Calculated properties

According to r2SCAN meta-GGA, orthorhombic CaMg3Pd (Pnma, orthorhombic) has an interband ε_2 at 0.5 eV of 118, an interband ε_2 at 0.75 eV of 65, an interband ε_2 at 1 eV of 34, an interband ε_2 at 1.25 eV of 20, an interband ε_2 at 1.5 eV of 12 and an interband ε_2 at 2 eV of 5.4.

According to r2SCAN meta-GGA, orthorhombic Ti2Pd6Cu (Fmmm, orthorhombic) has an interband ε_2 at 3 eV of 24 and an interband ε_2 at 5 eV of 7.0.

At the r2SCAN meta-GGA level, tetragonal Rh2AgGa2 (P4/mbm, tetragonal) shows an interband ε_2 at 3 eV of 7.4 and an interband ε_2 at 5 eV of 7.3.

At the r2SCAN meta-GGA level, orthorhombic Sr2PdCuIn4 (Amm2, orthorhombic) shows an interband ε_2 at 3 eV of 13 and an interband ε_2 at 5 eV of 3.9.

According to r2SCAN meta-GGA, Ti3TaRu4 (I4/mmm) has an interband ε_2 at 3 eV of 30 and an interband ε_2 at 5 eV of 17.

According to r2SCAN meta-GGA, CsCu4Se3 (P4/mmm) has an interband ε_2 at 3 eV of 2.6 and an interband ε_2 at 5 eV of 7.1.

According to r2SCAN meta-GGA, MgNi2RuC (P4/mmm) has an interband ε_2 at 0.5 eV of 78, an interband ε_2 at 0.75 eV of 37, an interband ε_2 at 1 eV of 25, an interband ε_2 at 1.25 eV of 37, an interband ε_2 at 1.5 eV of 36 and an interband ε_2 at 2 eV of 21.

According to r2SCAN meta-GGA, hexagonal Y2CTe (P6_3/mmc, hexagonal) has an interband ε_2 at 0.5 eV of 0.42, an interband ε_2 at 0.75 eV of 2.5, an interband ε_2 at 1 eV of 6.2, an interband ε_2 at 1.25 eV of 6.2, an interband ε_2 at 1.5 eV of 6.9 and an interband ε_2 at 2 eV of 8.5.

At the r2SCAN meta-GGA level, rhombohedral PdVS2 (R3m, rhombohedral) shows an interband ε_2 at 0.5 eV of 1.1, an interband ε_2 at 0.75 eV of 8.1, an interband ε_2 at 1 eV of 12, an interband ε_2 at 1.25 eV of 20, an interband ε_2 at 1.5 eV of 22 and an interband ε_2 at 2 eV of 13.

According to r2SCAN meta-GGA, CoNiPt2 (Cmmm) has an interband ε_2 at 3 eV of 15 and an interband ε_2 at 5 eV of 5.9.

At the r2SCAN meta-GGA level, tetragonal V5SiC2 (I4/mcm, tetragonal) shows an interband ε_2 at 3 eV of 14 and an interband ε_2 at 5 eV of 9.2.

At the r2SCAN meta-GGA level, tetragonal Zr2TaMo (P4mm, tetragonal) shows an interband ε_2 at 3 eV of 18 and an interband ε_2 at 5 eV of 14.

According to r2SCAN meta-GGA, cubic NiIn2 (Fm-3m, cubic) has an interband ε_2 at 0.5 eV of 21, an interband ε_2 at 0.75 eV of 28, an interband ε_2 at 1 eV of 9.6, an interband ε_2 at 1.25 eV of 5.8, an interband ε_2 at 1.5 eV of 7.8 and an interband ε_2 at 2 eV of 12.

At the r2SCAN meta-GGA level, hexagonal HfZr2 (P-62m, hexagonal) shows an interband ε_2 at 3 eV of 18 and an interband ε_2 at 5 eV of 7.7.

According to r2SCAN meta-GGA, hexagonal BaSr2Ag6 (P6/mmm, hexagonal) has an interband ε_2 at 0.5 eV of 39, an interband ε_2 at 0.75 eV of 24, an interband ε_2 at 1 eV of 12, an interband ε_2 at 1.25 eV of 14, an interband ε_2 at 1.5 eV of 21 and an interband ε_2 at 2 eV of 12.

At the r2SCAN meta-GGA level, tetragonal Ca2Ir3CuGe4 (P-4m2, tetragonal) shows an interband ε_2 at 3 eV of 7.1 and an interband ε_2 at 5 eV of 5.6.

According to r2SCAN meta-GGA, tetragonal Ca3AuZn2 (P4/mmm, tetragonal) has an interband ε_2 at 3 eV of 6.5 and an interband ε_2 at 5 eV of 4.9.

At the r2SCAN+rVV10 level, monoclinic Ta2NiSe6 (C2/m, monoclinic) shows an interband ε_2 at 0.5 eV of 9.5, an interband ε_2 at 0.75 eV of 6.2, an interband ε_2 at 1 eV of 3.4, an interband ε_2 at 1.25 eV of 5.9, an interband ε_2 at 1.5 eV of 5.8 and an interband ε_2 at 2 eV of 9.3.

At the r2SCAN meta-GGA level, SrScCu2 (P4/mmm) shows an interband ε_2 at 0.5 eV of 59, an interband ε_2 at 0.75 eV of 40, an interband ε_2 at 1 eV of 16, an interband ε_2 at 1.25 eV of 13, an interband ε_2 at 1.5 eV of 7.7 and an interband ε_2 at 2 eV of 10.

At the r2SCAN meta-GGA level, orthorhombic Mg3IrCu (Cmcm, orthorhombic) shows an interband ε_2 at 3 eV of 10 and an interband ε_2 at 5 eV of 4.4.

According to r2SCAN+rVV10, monoclinic In4Sn2Bi5 (C2/m, monoclinic) has an interband ε_2 at 3 eV of 11 and an interband ε_2 at 5 eV of 3.7.

At the r2SCAN meta-GGA level, YScRuRh (F-43m) shows an interband ε_2 at 3 eV of 9.1 and an interband ε_2 at 5 eV of 10.

According to r2SCAN meta-GGA, orthorhombic Ta2VB4 (Immm, orthorhombic) has an interband ε_2 at 3 eV of 15 and an interband ε_2 at 5 eV of 10.

According to r2SCAN meta-GGA, rhombohedral Ga2Hf5N3 (R-3m, rhombohedral) has an interband ε_2 at 0.5 eV of 61, an interband ε_2 at 0.75 eV of 42, an interband ε_2 at 1 eV of 31, an interband ε_2 at 1.25 eV of 27, an interband ε_2 at 1.5 eV of 27 and an interband ε_2 at 2 eV of 26.